Simulation summary

DFT (PBEsol) predicts that a (001)-cut slab of ordered Cd₀.₅Hg₀.₅Te (thickness: approx. 12 Å, indexing: ordered cell) has an E_vac − E_CBM of 3.96 eV.